First-principles data

At the PET-OMat-S (machine-learned potential) level, AlIn2N2P (space group P3m1, trigonal) shows a C44 of 29.96 GPa, a Poisson's ratio from the Hill-averaged bulk and shear moduli of 0.328, a Vickers hardness HV from an empirical formula of 5.743 GPa, a longitudinal sound velocity vl (polycrystalline) of 5.424 km/s, a polycrystalline transverse sound velocity of 2.743 km/s and a Debye temperature from elastic wave velocities of 354.1 K. At the PET-OMAD-S (machine-learned potential) level, Ca2AuPd (space group P4/mmm) shows a C44 of 29.37 GPa, a Poisson's ratio from the Hill-averaged bulk and shear moduli of 0.316, a longitudinal sound velocity vl (polycrystalline) of 3.508 km/s, a polycrystalline transverse sound velocity of 1.819 km/s and a Debye temperature from elastic wave velocities of 216.9 K. At the SevenNet-0 (machine-learned potential) level, Au2CdSr (space group R-3m, rhombohedral) shows a C44 of 15.50 GPa, a Poisson's ratio from the Hill-averaged bulk and shear moduli of 0.370, a longitudinal sound velocity vl (polycrystalline) of 2.769 km/s, a polycrystalline transverse sound velocity of 1.256 km/s and a Debye temperature from elastic wave velocities of 142.4 K. At the PET-MAD-S 1.6 (machine-learned potential) level, AlBi2Ga (space group I-42d, tetragonal) shows a C44 of 31.41 GPa, a Poisson's ratio from the Hill-averaged bulk and shear moduli of 0.272, a longitudinal sound velocity vl (polycrystalline) of 3.364 km/s, a polycrystalline transverse sound velocity of 1.883 km/s and a Debye temperature from elastic wave velocities of 196.0 K. According to PET-MAD-S 1.6 (machine-learned potential), Rh2TaZn (space group P4/mmm, tetragonal) has a C44 of 92.70 GPa, a Poisson's ratio from the Hill-averaged bulk and shear moduli of 0.364, a longitudinal sound velocity vl (polycrystalline) of 4.594 km/s, a polycrystalline transverse sound velocity of 2.127 km/s and a Debye temperature from elastic wave velocities of 291.8 K. According to PET-OMat-S (machine-learned potential), Al2Ga4InSb7 (space group R3m, rhombohedral) has a C44 of 23.38 GPa, a Poisson's ratio from the Hill-averaged bulk and shear moduli of 0.248, a Vickers hardness HV from an empirical formula of 3.962 GPa, a longitudinal sound velocity vl (polycrystalline) of 3.966 km/s, a polycrystalline transverse sound velocity of 2.296 km/s and a Debye temperature from elastic wave velocities of 241.6 K. According to SevenNet-l3i5 (machine-learned potential), Li4OBrI (space group I4mm) (remark: doubtful: it relaxed to a cell whose proportions differ from the given one's by over 8%) has a C44 of 6.61 GPa, a Poisson's ratio from the Hill-averaged bulk and shear moduli of 0.193, a longitudinal sound velocity vl (polycrystalline) of 2.709 km/s, a polycrystalline transverse sound velocity of 1.670 km/s and a Debye temperature from elastic wave velocities of 206.1 K. At the MACE-MPA-0 (machine-learned potential) level, Hf3PdRu2 (space group P4/mmm, tetragonal) shows a C44 of 56.12 GPa, a Poisson's ratio from the Hill-averaged bulk and shear moduli of 0.348, a longitudinal sound velocity vl (polycrystalline) of 4.177 km/s, a polycrystalline transverse sound velocity of 2.017 km/s and a Debye temperature from elastic wave velocities of 259.8 K. At the PET-MAD-S 1.6 (machine-learned potential) level, Cs4Sn3PbSb4 (space group P3m1) shows a C44 of 14.27 GPa, a maximum zone-centre phonon frequency ω_max of the modelled cell of 150.6 cm^-1, a mixing energy relative to CsSnSb and CsPbSb in the P3m1 structure of 0.665 meV per atom, a Poisson's ratio from the Hill-averaged bulk and shear moduli of 0.279, a longitudinal sound velocity vl (polycrystalline) of 2.579 km/s and a polycrystalline transverse sound velocity of 1.429 km/s. At the HSE level, MgHfIrIn (space group F-43m) shows a C44 of 108.0 GPa and a Poisson's ratio from the Hill-averaged bulk and shear moduli of 0.325. According to PET-OMat-S (machine-learned potential), Al2InIr3 (space group P4/mmm, tetragonal) has a C44 of 71.30 GPa, a Poisson's ratio from the Hill-averaged bulk and shear moduli of 0.314, a longitudinal sound velocity vl (polycrystalline) of 4.755 km/s, a polycrystalline transverse sound velocity of 2.478 km/s and a Debye temperature from elastic wave velocities of 335.4 K. At the PET-MAD-S 1.6+D3(BJ) (machine-learned potential) level, AgInMg2Te4 (space group I-42m, tetragonal) shows a C44 of 17.09 GPa, a Poisson's ratio from the Hill-averaged bulk and shear moduli of 0.370, a longitudinal sound velocity vl (polycrystalline) of 3.331 km/s, a polycrystalline transverse sound velocity of 1.514 km/s and a Debye temperature from elastic wave velocities of 158.2 K. According to SOGGA, Au3KNa2PSb (space group R3m, rhombohedral) has a C44 of 17.64 GPa, a Poisson's ratio from the Hill-averaged bulk and shear moduli of 0.299, a longitudinal sound velocity vl (polycrystalline) of 2.753 km/s, a polycrystalline transverse sound velocity of 1.475 km/s and a Debye temperature from elastic wave velocities of 170.4 K. At the MACE-MPA-0 (machine-learned potential) level, O6Pb3Si (space group R-3, rhombohedral) shows a C44 of 39.33 GPa, a Poisson's ratio from the Hill-averaged bulk and shear moduli of 0.351, a longitudinal sound velocity vl (polycrystalline) of 4.453 km/s, a polycrystalline transverse sound velocity of 2.133 km/s and a Debye temperature from elastic wave velocities of 302.6 K. At the MACE-MPA-0 (machine-learned potential) level, Sc3CoAl3Si2 (space group P-62m) shows a C44 of 97.77 GPa, a maximum zone-centre phonon frequency ω_max of the modelled cell of 335.5 cm^-1, a Poisson's ratio from the Hill-averaged bulk and shear moduli of 0.223, a longitudinal sound velocity vl (polycrystalline) of 7.506 km/s, a polycrystalline transverse sound velocity of 4.482 km/s and a Debye temperature from elastic wave velocities of 582.3 K. At the r²SCAN level, Au2CdTi (space group Fm-3m, cubic) shows a C44 of 71.66 GPa and a Poisson's ratio from the Hill-averaged bulk and shear moduli of 0.399. At the PET-MAD-S 1.6 (machine-learned potential) level, CaF6Ge (space group R-3, rhombohedral) shows a C44 of 32.80 GPa, a Poisson's ratio from the Hill-averaged bulk and shear moduli of 0.044, a longitudinal sound velocity vl (polycrystalline) of 3.342 km/s, a polycrystalline transverse sound velocity of 2.308 km/s and a Debye temperature from elastic wave velocities of 308.9 K. At the GGA-PBEsol level, Hg2SeTe (space group I-42d) shows a C44 of 21.55 GPa, a Poisson's ratio from the Hill-averaged bulk and shear moduli of 0.361, a longitudinal sound velocity vl (polycrystalline) of 2.864 km/s, a polycrystalline transverse sound velocity of 1.335 km/s and a Debye temperature from elastic wave velocities of 141.4 K. According to GGA-PBEsol, Ti2NbGa (space group Fm-3m) has a C44 of 86.49 GPa, a ħω_p (directional average) of 4.550 eV, an orientation-averaged ρλ product of 9.555 10⁻¹⁶ Ω m², a Poisson's ratio from the Hill-averaged bulk and shear moduli of 0.318, a longitudinal sound velocity vl (polycrystalline) of 5.771 km/s and a polycrystalline transverse sound velocity of 2.981 km/s. According to GGA-PBEsol, Cd2Hg3MgTe6 (space group P3m1, trigonal) has a C44 of 11.36 GPa, a Poisson's ratio from the Hill-averaged bulk and shear moduli of 0.353, a longitudinal sound velocity vl (polycrystalline) of 2.981 km/s, a polycrystalline transverse sound velocity of 1.422 km/s and a Debye temperature from elastic wave velocities of 146.7 K. According to GGA-PBEsol, AsCdInS (space group R3m, rhombohedral) has a C44 of 18.82 GPa, a Poisson's ratio from the Hill-averaged bulk and shear moduli of 0.331, a longitudinal sound velocity vl (polycrystalline) of 4.089 km/s, a polycrystalline transverse sound velocity of 2.053 km/s and a Debye temperature from elastic wave velocities of 229.9 K. According to PET-OMat-S (machine-learned potential), Be2Li2PSb (space group P4mm, tetragonal) has a C44 of 36.75 GPa, a Poisson's ratio from the Hill-averaged bulk and shear moduli of 0.246, a longitudinal sound velocity vl (polycrystalline) of 5.374 km/s, a polycrystalline transverse sound velocity of 3.120 km/s and a Debye temperature from elastic wave velocities of 414.3 K. At the PET-OMAD-S (machine-learned potential) level, RbNaCdSnS4 (space group I-4) shows a C44 of 13.15 GPa, a Poisson's ratio from the Hill-averaged bulk and shear moduli of 0.320, a longitudinal sound velocity vl (polycrystalline) of 3.423 km/s, a polycrystalline transverse sound velocity of 1.761 km/s and a Debye temperature from elastic wave velocities of 195.6 K. According to SevenNet-0 (machine-learned potential), AlBaOSr2 (space group P4/mmm, tetragonal) has a C44 of 18.43 GPa, a Poisson's ratio from the Hill-averaged bulk and shear moduli of 0.280, a longitudinal sound velocity vl (polycrystalline) of 3.981 km/s, a polycrystalline transverse sound velocity of 2.201 km/s and a Debye temperature from elastic wave velocities of 234.8 K. According to PET-MAD-S 1.6 (machine-learned potential), Al3AsGa3N5 (space group P3m1, trigonal) has a C44 of 76.76 GPa, a Poisson's ratio from the Hill-averaged bulk and shear moduli of 0.281, a Vickers hardness HV from an empirical formula of 12.24 GPa, a longitudinal sound velocity vl (polycrystalline) of 7.400 km/s, a polycrystalline transverse sound velocity of 4.083 km/s and a Debye temperature from elastic wave velocities of 585.6 K. According to r²SCAN, AuPSr2 (space group Fm-3m, cubic) has a C44 of 20.81 GPa, a Poisson's ratio from the Hill-averaged bulk and shear moduli of 0.254, a longitudinal sound velocity vl (polycrystalline) of 3.735 km/s, a polycrystalline transverse sound velocity of 2.145 km/s and a Debye temperature from elastic wave velocities of 237.7 K. According to MACE-MPA-0+D3(BJ) (machine-learned potential), Cl6CsGaSr (space group P312, trigonal) has a C44 of 7.55 GPa, a Poisson's ratio from the Hill-averaged bulk and shear moduli of 0.348, a longitudinal sound velocity vl (polycrystalline) of 2.847 km/s, a polycrystalline transverse sound velocity of 1.376 km/s and a Debye temperature from elastic wave velocities of 141.1 K. At the SevenNet-0 (machine-learned potential) level, C2SV4Zn (space group P-6m2, hexagonal) shows a C44 of 51.33 GPa, a Poisson's ratio from the Hill-averaged bulk and shear moduli of 0.362, a longitudinal sound velocity vl (polycrystalline) of 5.928 km/s, a polycrystalline transverse sound velocity of 2.757 km/s and a Debye temperature from elastic wave velocities of 408.2 K. At the MACE-MPA-0 (machine-learned potential) level, Al3AsNP (space group P3m1, trigonal) shows a C44 of 33.76 GPa, a Poisson's ratio from the Hill-averaged bulk and shear moduli of 0.343, a Vickers hardness HV from an empirical formula of 5.081 GPa, a longitudinal sound velocity vl (polycrystalline) of 6.710 km/s, a polycrystalline transverse sound velocity of 3.278 km/s and a Debye temperature from elastic wave velocities of 420.2 K. At the PET-OMat-S (machine-learned potential) level, AlCo3Ga2 (space group P4/mmm, tetragonal) shows a C44 of 114.3 GPa, a Poisson's ratio from the Hill-averaged bulk and shear moduli of 0.317, a longitudinal sound velocity vl (polycrystalline) of 5.779 km/s, a polycrystalline transverse sound velocity of 2.991 km/s and a Debye temperature from elastic wave velocities of 437.4 K. According to PET-MAD-S 1.6 (machine-learned potential), C3NNb4 (space group P4/mmm, tetragonal) has a C44 of 82.64 GPa, a Poisson's ratio from the Hill-averaged bulk and shear moduli of 0.291, a longitudinal sound velocity vl (polycrystalline) of 7.177 km/s, a polycrystalline transverse sound velocity of 3.899 km/s and a Debye temperature from elastic wave velocities of 577.8 K. According to GGA-PBEsol, AgAlHfPd (space group F-43m, cubic) has a C44 of 56.42 GPa and a Poisson's ratio from the Hill-averaged bulk and shear moduli of 0.413.